Calculated properties

PET-MAD-S 1.6 (machine-learned potential) gives In2AlP2As in P3m1 (-4.5% biaxial strain in the (0001) plane) a volume of 23.2 Å³/atom.
r2SCAN meta-GGA gives CdAl4P4Te in R3m (+1% uniaxial strain along [11-20]) a mean transverse strain of -0.251 %.
TASK predicts that BaSrZn4O6 in C2/m (remark: doubtful) has a hole mass (harmonic mean over directions) of 1.020 m_e.
GGA-PBEsol predicts that ThSi2-type YSi2 in I4_1/amd (+1.5% biaxial strain in the (001) plane) has a calculated band gap of 0.00 eV. In the lab, unstrained YSi2 (phase not stated) shows a band gap of 0 eV (metallic, no gap).
DFT-LDA gives TaMoRuPt in Pmmm a formation energy of -0.37 eV/atom.
HSEsol gives Sr2ScRuO6 in Fm-3m (remark: not the ground state) a lowest optical phonon at the zone centre (negative if imaginary) of -130.1 cm⁻¹.
optB88-vdW predicts that Zn2PbO4 in Cmmm has a formation energy of -1.33 eV/atom.
GGA-PBEsol predicts that L12 Pt3In in Pm-3m (-0.8% biaxial strain in the (111) plane) has a lowest optical phonon at the zone centre (negative if imaginary) of 103.3 cm⁻¹.